First-principles data

SevenNet-l3i5+D3(BJ) (machine-learned potential) run on WMoS2Se2 (P3m1), +4.5% biaxial strain in the (0001) plane finished: lowest optical phonon at the zone centre (negative if imaginary) = 18.02 cm⁻¹
LAK run on GaInO3 (R-3, No. 148), -1.6% uniaxial strain along [1-100] finished: calculated smallest direct gap = 2.584 eV; vs experimental value: unstrained GaInO3 (β-Ga2O3 type, C2/m): band gap = 3.3 eV (approximate)
DFT (PBEsol) run on hexagonal WSi2 (P6222) finished: lowest optical phonon at the zone centre (negative if imaginary) = 154.3 cm⁻¹
DFT (PBEsol) run on matlockite (PbFCl) (P4/nmm, No. 129), -1.5% uniaxial strain along [001] finished: mean transverse strain = 0.530 %
revPBE+D3(BJ) run on sphalerite (ZnS), +2% uniaxial strain along [111] finished: energy relative to the unstrained cell = 3.013 meV/atom, uniaxial stress, positive in tension = 2.494 GPa
WC run on TiHfN2 (Pmmn, No. 59) finished: density of states at the Fermi level = 0.301 states/eV per atom
PET-MAD-S 1.6 (machine-learned potential) run on SnSrN2 (P4/nmm, No. 129), at 20 GPa finished: volume = 14.5 Å³ per atom
PET-MAD-S 1.6 (machine-learned potential) run on Sn2Au3Pd (C2/m, No. 12) finished: shear modulus (Hill average) = 16.85 GPa, Young's modulus (Hill average) = 47.46 GPa
Buckingham (force field) run on TiO2 (P3221, No. 154), +1.6% uniaxial strain along [1-100] finished: energy relative to the unstrained cell = 0.517 meV/atom, uniaxial stress, positive in tension = 0.496 GPa
r2SCAN meta-GGA run on MnNaKF5 (C2/m, No. 12) finished: largest spin moment on one atom = 3.760 μB
DFT (PBE) run on Ba2Mn2Sb3Bi (Immm, No. 71), -3% biaxial strain in the (001) plane finished: lattice constant a = 4.354 Å, lattice constant b = 4.424 Å, lattice constant c = 25.12 Å, density = 6.580 g/cm³, mean distance to the nearest neighbour = 3.032 Å, shortest distance from Sb to its first shell of neighbours = 2.720 Å
DFT (PBEsol) run on AlBSb2, sheet finished: ionization energy = 4.87 eV
DFT (PBE) run on TaNiSi (F-43m) finished: density of states within about 0.2 eV of the Fermi level = 0.717 states/eV per atom, mean Fermi velocity = 3.870 10⁵ m/s
SevenNet-0 (machine-learned potential) run on NiCo3SiGe (P3m1, No. 156) finished: elastic constant C44 = 34.45 GPa
DFT-LDA run on Ga2Sc2SbN5 (I-4m2, No. 119) (remark: doubtful: the gap is so narrow that the bands may be inverted) finished: hole mass (harmonic mean over directions) = 1.510 m_e
DFT (PBEsol) run on RuPd (P4/mmm, No. 123) finished: volume = 13.9 Å³ per atom
DFT-LDA run on SnC2O6 (C222) finished: density = 4.414 g/cm³, mean distance to the nearest neighbour = 1.438 Å, lattice constant a = 4.128 Å, lattice constant b = 8.475 Å, lattice constant c = 5.134 Å, mean distance from the C site to its 4 nearest neighbours = 1.379 Å
DFT (PBEsol) run on Ga5PAs4 (R3m, No. 160), +0.5% biaxial strain in the (0001) plane finished: electron effective mass = 0.04 electron masses
PW91 run on W2MoO9 (Cmmm) finished: volume = 14.1 Å³ per atom
CHGNet 0.3.0 (machine-learned potential) run on NiFeBa4O8 (Pc, No. 7), +1.5% biaxial strain in the (001) plane finished: energy relative to the unstrained cell = 1.702 meV/atom, mean in-plane stress, positive in tension = 1.030 GPa
DFT (PBE) run on W3MoO12 (Pmm2), -4.5% biaxial strain in the (001) plane (remark: doubtful: the gap is so narrow that the bands may be inverted) finished: hole mass (harmonic mean over directions) = 1.515 m_e
r2SCAN meta-GGA run on WMo3S8 (Imm2, No. 44), +1.5% uniaxial strain along [100] finished: hole mass (harmonic mean over directions) = 0.643 m_e
DFT (PBEsol) run on yuanjiangite (SnAu), at 2 GPa finished: change in volume = -2.049 %
GLLB-SC run on Sn2ZrHfS8 (P3m1, No. 156) finished: hole mass (harmonic mean over directions) = 0.921 m_e
DFT (PBEsol) run on Hf2TiS6, sheet finished: ionization energy = 6.10 eV
MACE-MPA-0 (machine-learned potential) run on Ru2ZrN3 (Immm, No. 71) finished: volume = 10.5 Å³ per atom
DFT (PBE) run on Fe2LaAs2 (P3221, No. 154) finished: largest spin moment on one atom = 1.730 μB
rSCAN run on Al2AsSb (R3m, No. 160) finished: hole mass (harmonic mean over directions) = 0.212 m_e
PBEsol+D3(BJ) run on In2SeS (P-3m1, No. 164), +0.5% biaxial strain in the (0001) plane finished: volume = 26.5 Å³ per atom
DFT-LDA run on Cr2CoO4 (Fd-3m, No. 227) (remark: doubtful: a missing or small moment may come from starting with too little spin, or none) finished: density of states within about 0.4 eV of the Fermi level = 1.124 states/eV per atom
DFT (PBE) run on Al6CoRh3Ru2 (Pmmm, No. 47) finished: lattice constant a = 3.000 Å, lattice constant b = 4.199 Å, lattice constant c = 12.60 Å, density = 7.655 g/cm³, mean distance to the nearest neighbour = 2.558 Å, shortest distance from Rh to its first shell of neighbours = 2.519 Å
DFT (PBEsol) run on SnMg2Se3 (Immm, No. 71) (remark: doubtful) finished: mean electronic relative permittivity = 13.54, long-wavelength refractive index (mean over directions) = 3.680